Simulation summary

| formula | system | theory | remark | result |
|---|---|---|---|---|
| CH2OH on Rh(211) with 9.4 preadsorbed CO per nm² | 1.07 nm² cell | optB88-vdW//rev-vdW-DF2 | the same calculation in rev-vdW-DF2 missed its lab check on clean surfaces | ΔE_f (vs. CH4(g), H2O(g), H2(g)) 1.38 eV; adsorption energy difference from the bare surface (positive if weaker) 0.84 eV |
| Al(C2H5) adsorbate on Al/Cu-terminated θ-phase CuAl2(101) | - | r2SCAN+rVV10//rev-vdW-DF2 | the same calculation in rev-vdW-DF2 missed its lab check | formation energy E_f with respect to solid aluminum and gaseous CH4 and H2 0.91 eV |
| molybdenum vacancy near the interface of amorphous HfO2 on monolayer MoS2 | 3.1 Å into the monolayer MoS2 from interface 2, at a site bonded to 6 S, Fermi level at the VBM of monolayer MoS2, against bcc Mo | HISS | one site in one model; not converged with the cell's size; a broken-symmetry spin state; a hybrid's energy for a metal is a doubtful reference; not checked against measurements | formation energy (q = +4) 4.81 eV; formation energy (q = +3) 5.11 eV; formation energy (q = +2) 5.80 eV |
| CH3CH2O adsorbed on Ir(111) precovered with 7.8 CO per nm² | 1.03 nm² cell | r2SCAN+rVV10//rev-vdW-DF2 | the same calculation in rev-vdW-DF2 missed its lab check on clean surfaces | ΔE_f (vs. CH4(g), H2O(g), H2(g)) 1.69 eV; adsorption energy difference from the bare surface (positive if weaker) 0.21 eV |
| interstitial H near the interface of Al2O3 on Si(001) | 1.0 Å into the amorphous Al2O3 from interface 2, the lower (001) face of Si against Al2O3, bonded to 1 O at charge +1, bonded to 1 Si at charge -1, Fermi level at the VBM of Si, against H2 molecules | HISS | one site in one model; its depth differs with its charge; not checked against measurements | formation energy (q = -1) 1.41 eV |
| interstitial C near the SiO2/4H-SiC interfaces on both polar faces (model 3) | 3.6 Å into the 4H-SiC from interface 2, the C face, (000-1), of 4H-SiC against SiO2, bonded to 1 C + 3 Si at charge +2, bonded to 1 C + 3 Si at charge -2, Fermi level at the VBM of 4H-SiC, against graphite | DFT-HSE06 | one site in one model; includes a wider rearrangement of the stack; not converged with the cell's size; its depth differs with its charge; not checked against measurements | formation energy (q = -2) 10.05 eV |
| substitutional gallium (Ga_Al) near the interface in an amorphous Al2O3-on-InGaZn4O7 stack, both layers amorphous | 1.8 Å into the amorphous Al2O3 from interface 2, at a site bonded to 5 O, Fermi level at the VBM of amorphous InGaZn4O7, against α-Ga and fcc Al | HISS | one site in one model; not converged with the cell's size; a hybrid's energy for a metal is a doubtful reference; not checked against measurements | formation energy (q = +2) 0.84 eV |
| an O vacancy in amorphous In-Al oxide (In:Al = 2:1) | mean over sites, Fermi level at the conduction band minimum, against ½O2 | HSE06 (relaxed in HSE06) | a learned potential made the glass; not checked against measurements | defect formation energy, q = +2 3.18 eV |